Crystal	Space group	System	Functional	Remark	Result
Sc3CoAl5	Amm2	-	optPBE-vdW	-	density of states within about 0.4 eV of the Fermi level 0.560 states/eV per atom
Y6Bi3TeSe2 (010)	C2/m	12.8 Å thick film	PET-OMat-S (machine-learned potential)	-	surface energy 0.85 J/m2
Nb3C	Pmmn	-	r2SCAN	-	lattice constant a 4.621 Å; lattice constant b 8.725 Å; lattice constant c 3.032 Å; density 7.899 g/cm³; mean distance to the nearest neighbour 2.171 Å; mean distance from Nb to its 2 nearest neighbours 2.194 Å
Y4AlSe2	Cmcm	-	r2SCAN+SOC	-	density of states within about 0.4 eV of the Fermi level 0.643 states/eV per atom
LaCu2F6	C2/m	(110) surface, 14.7 Å film	r2SCAN	-	mean distance to the nearest neighbour 2.028 Å; distance between the film's outermost nuclei 13.67 Å; shortest distance between two atoms 1.917 Å
ZrNi2Si2	I4/mmm	Zn substituting for Ni, 1 in 10	MACE-MPA-0 (machine-learned potential)	-	substitution energy 1.23 eV
NbS2H	-	two-dimensional crystal	HSEsol	-	ionization energy 7.22 eV
Si2CN4	Aea2	Mn substituting for Si, 25% Mn	HSE06	doubtful: two programs disagree under PBEsol	largest spin moment on one atom 3.012 μB
Ag4ZnIn2	C2/m	(100) surface, 17.4 Å film	r2SCAN	-	surface energy 0.75 J/m2
ErNi3Si2	P6/mmm	-	r2SCAN	-	net moment 0.55 μB/atom
UCuGe (11-20)	P-6m2	6.1 Å thick film	PBEsol	-	work function 3.88 eV
CaMg2CdTe3Se	Immm	-	r2SCAN	doubtful	hole mass (harmonic mean over directions) 0.931 m_e
ordered Ge0.3125Si0.6875	Cm	-	AM05	-	calculated widest gap near the Fermi level 0.485 eV; calculated gap between filled and empty levels 0.485 eV
Pb8Te	I4/mmm	(001) surface, 7.5 Å film	r2SCAN+SOC	doubtful: it includes the strain energy of another functional's geometry	surface energy 0.27 J/m2
CsRb2MgBr5 (100)	Immm	10.5 Å thick film	MACE-MPA-0 (machine-learned potential)	-	surface energy 0.15 J/m2
ordered GeS0.25Se0.75	P2_1/m	two-dimensional crystal, 3 ML	LDA	-	electron affinity 3.97 eV
ZrPtSe2Te2	P3m1	P substituting for Se (next to 3 Zr), 1 in 8	rVV10	-	substitution energy 1.00 eV
Ca5Pb3 (10-11)	P6_3/mcm	10.4 Å thick film	HSE12s	doubtful: it includes the strain energy of another functional's geometry	surface energy 0.58 J/m2
Nb5V (100)	C2/m	14.5 Å thick film	r2SCAN+SOC	-	work function 3.68 eV
TiVWMn	F-43m	Cr at the Mn position (Cr_Mn), substitution level 1/8	PBEsol	-	density of states within about 0.4 eV of the Fermi level 1.099 states/eV per atom
ordered Hf0.75Ti0.25N	C2/m	neutral vacancy on the N sublattice (V_N) (site 4 of 5), 48-atom simulation cell, with respect to the elemental phases	GAM	doubtful: it includes the strain energy of another functional's geometry	defect formation energy 1.44 eV
EuAl2Ge2 (11-20)	P-3m1	6.3 Å thick film	PET-OMat-S (machine-learned potential)	-	surface energy 0.78 J/m2
SnSbAs2	R3m	-	v2-sregTM	-	density of states within about 0.4 eV of the Fermi level 0.414 states/eV per atom
tellurium (Te)	P2_12_12_1	substitutional Bi dopant (Bi_Te) (site 2 of 4), substitution level 1/32	HSE06	doubtful: it includes the strain energy of another functional's geometry	substitution energy 0.48 eV